DFT results

## the reaction RuF* → Ru* + F* on Ru/Si-terminated CsCl-type RuSi(110)
rev-vdW-DF2 results
Ru-F distance in the transition state (breaking bond): 2.03 Å
magnitude of the transition state's imaginary frequency (rigid slab): 118 cm-1
net Bader charge on the adsorbate in the transition state: -0.95 e
zero-point correction to the forward barrier: -0.01 eV

## InGaZnO<sub>4</sub> (amorphous), Zn atom (neighbours O at 1.91, 1.99, 2.04 and 2.13 Å; nearest metal Ga at 2.91 Å; 2.12 Å from the defect) at an O vacancy (charge +2; the missing O was bonded to 2 In and 2 Zn; nearest metals Zn at 2.1 Å, In at 2.3 Å, In at 2.4 Å, Zn at 2.6 Å and Ga at 3.2 Å)
r²SCAN ΔSCF results
remark: not checked against measurements; a learned potential made the glass; without the cell's charged background, about 0.2 eV higher per unit of positive charge
core-level Zn 2p binding-energy shift (relative to its element's mean in the defect-free film): 0.57 eV